Calculated properties

We ran rev-vdW-DF2 on a neutral selenium monovacancy (V_Se) (site 2 of 3) in Sb₆S₂Se₃Te₄ [P1, No. 1] (30-atom simulation cell) and found that its mean outward shift of the defect site's first shell of neighbours is -0.133 Å and its largest shift of a host atom is 0.334 Å.
When a neutral rhodium-on-copper antisite (Rh_Cu) in RhCu [I4₁/amd, No. 141] (32-atom simulation cell) is calculated with r2SCAN meta-GGA, the mean outward shift of the defect site's first shell of neighbours is 0.015 Å and the largest shift of a host atom is 0.025 Å.
When a neutral fluorine monovacancy (V_F) (4-fold site) in KGeF₃ [P2₁/m, No. 11] (30-atom simulation cell) is calculated with DFT (PBEsol), the mean outward shift of the defect site's first shell of neighbours is 0.334 Å and the largest shift of a host atom is 0.668 Å.
We ran r2SCAN meta-GGA on a neutral indium monovacancy (V_In) in MgLaZnIn₂ [I-4m2, No. 119] (25-atom simulation cell) and found that its mean outward shift of the defect site's first shell of neighbours is -0.409 Å and its largest shift of a host atom is 0.799 Å.